r2SCAN run on ordered Rb0.5K0.5TlO [No. 8] finished: square root of the per-axis mean-square displacement (MSD) of Rb at 298 K = 0.138 angstrom, square root of the per-axis mean-square displacement (MSD) of K at 298 K = 0.148 angstrom, square root of the per-axis mean-square displacement (MSD) of Tl at 298 K = 0.129 angstrom, square root of the per-axis mean-square displacement (MSD) of O at 298 K = 0.136 angstrom
r2SCAN run on ZrRhSb [No. 216] finished: square root of the per-axis mean-square displacement (MSD) of Zr at 298 K = 0.063 angstrom, square root of the per-axis mean-square displacement (MSD) of Rh at 298 K = 0.065 angstrom, square root of the per-axis mean-square displacement (MSD) of Sb at 298 K = 0.064 angstrom
r2SCAN run on cubic BaNbO3 finished: square root of the per-axis mean-square displacement (MSD) of Ba at 298 K = 0.075 angstrom, square root of the per-axis mean-square displacement (MSD) of Nb at 298 K = 0.051 angstrom, square root of the per-axis mean-square displacement (MSD) of O at 298 K = 0.074 angstrom
r²SCAN+U run on Ca2Mn(PO4)2·2H2O [P-1] finished: square root of the per-axis mean-square displacement (MSD) of Ca at 298 K = 0.086 angstrom, square root of the per-axis mean-square displacement (MSD) of Mn at 298 K = 0.090 angstrom, square root of the per-axis mean-square displacement (MSD) of H at 298 K = 0.149 angstrom, square root of the per-axis mean-square displacement (MSD) of P at 298 K = 0.072 angstrom, square root of the per-axis mean-square displacement (MSD) of O at 298 K = 0.094 angstrom
r²SCAN+rVV10 run on CsGaS2-mC16 finished: square root of the per-axis mean-square displacement (MSD) of Cs at 298 K = 0.170 angstrom, square root of the per-axis mean-square displacement (MSD) of Ga at 298 K = 0.130 angstrom, square root of the per-axis mean-square displacement (MSD) of S at 298 K = 0.146 angstrom
r2SCAN run on yttrium oxyselenide [No. 164] finished: square root of the per-axis mean-square displacement (MSD) of Y at 298 K = 0.065 angstrom, square root of the per-axis mean-square displacement (MSD) of O at 298 K = 0.076 angstrom, square root of the per-axis mean-square displacement (MSD) of Se at 298 K = 0.073 angstrom
r2SCAN run on CaSc2S4 [Pnma] finished: square root of the per-axis mean-square displacement (MSD) of Ca at 298 K = 0.104 angstrom, square root of the per-axis mean-square displacement (MSD) of Sc at 298 K = 0.085 angstrom, square root of the per-axis mean-square displacement (MSD) of S at 298 K = 0.086 angstrom
r²SCAN+U run on Ca2Mn3O8 [No. 12] finished: square root of the per-axis mean-square displacement (MSD) of Ca at 298 K = 0.073 angstrom, square root of the per-axis mean-square displacement (MSD) of Mn at 298 K = 0.059 angstrom, square root of the per-axis mean-square displacement (MSD) of O at 298 K = 0.074 angstrom
r2SCAN run on tantalum(IV) oxide [No. 61] finished: square root of the per-axis mean-square displacement (MSD) of Ta at 298 K = 0.053 angstrom, square root of the per-axis mean-square displacement (MSD) of O at 298 K = 0.072 angstrom
r²SCAN+rVV10 run on SrP [No. 189] finished: square root of the per-axis mean-square displacement (MSD) of Sr at 298 K = 0.093 angstrom, square root of the per-axis mean-square displacement (MSD) of P at 298 K = 0.096 angstrom
r²SCAN+rVV10 run on CsMgCl3 [P63/mmc] finished: square root of the per-axis mean-square displacement (MSD) of Cs at 298 K = 0.166 angstrom, square root of the per-axis mean-square displacement (MSD) of Mg at 298 K = 0.130 angstrom, square root of the per-axis mean-square displacement (MSD) of Cl at 298 K = 0.139 angstrom
r2SCAN run on Sr2Hf3O8 [No. 12] finished: square root of the per-axis mean-square displacement (MSD) of Sr at 298 K = 0.080 angstrom, square root of the per-axis mean-square displacement (MSD) of Hf at 298 K = 0.068 angstrom, square root of the per-axis mean-square displacement (MSD) of O at 298 K = 0.082 angstrom